Simulation summary

Within DFT-r2SCAN, tetragonal RuIrZn (space group #107) is found to have a states at Fermi level with spin-orbit coupling of 0.68 per eV per atom and a cohesive energy with spin-orbit coupling of 4.74 eV/atom.